r²SCAN with HSE06 band edges run on Cu3NbSe2S2 in Cmm2, F on Se's site finished: ZPL energy for hole capture by the 0 charge state = 1.52 eV, E_rel (h⁺ capture at q = 0) = 0.27 eV, ⟨ħω⟩ (h⁺ capture, initial q = 0) = 28 meV, S (Huang–Rhys, lower bound) for h⁺ capture at q = 0 = 9.6, ΔEb (classical, nonradiative hole capture, q = 0) = 1.45 eV, photoluminescence peak energy for radiative recombination of a valence-band hole with the defect in charge state 0 = 1.25 eV
r²SCAN with HSE06 band edges run on Mo₂Zn₃O₉ in No. 11, zinc vacancy, site 2e at 0.1 0.25 0.76 finished: zero-phonon line for electron capture in charge state -1 = 2.75 eV, E_rel (e⁻ capture at q = -1) = 0.75 eV, average phonon energy ⟨ħω⟩ for electron trapping at a defect of charge -1 = 57 meV, lower bound on the Huang–Rhys factor S for electron capture in charge state -1 = 13.3, classical barrier for nonradiative electron capture in the -1 charge state = 1.32 eV, PL band maximum ħω_max for radiative capture of a CBM electron in charge state -1 = 1.99 eV